Calculated properties

When Au3In2Bi2(001) (C2/m) (17.2 Å thick) is calculated with r²SCAN+D3(BJ)+SOC (remark: doubtful: it includes the strain energy of another functional's geometry), the surface formation energy is 0.43 J/m^2.

When Zr2MoAu(110) (P4/mmm) (9.6 Å thick) is calculated with LDA (VWN) (remark: doubtful: it includes the strain energy of another functional's geometry), the surface formation energy is 1.99 J/m^2.

We ran PET-OMat-S (machine-learned potential) on RbCrI3(100) (C2/m) (13.6 Å thick) and found that its surface formation energy is 0.05 J/m^2.

When Fe2P(100) (Pnma) (11.0 Å thick) is calculated with PET-OMat-S (machine-learned potential), the surface formation energy is 2.09 J/m^2.